First-principles data

Compound; Functional; Remark; RI at 633 nm
amorphous N55Si45 at 3.076 g/cm³; r2SCAN with HSE06's shift; "a learned potential made the glass; this method failed a lab check: refractive index"; 2.217
a-Si0.59C0.21N0.2 (2.661 g/cm3); r2SCAN with HSE06's shift; "a learned potential made the glass; this method failed a lab check: refractive index"; 3.236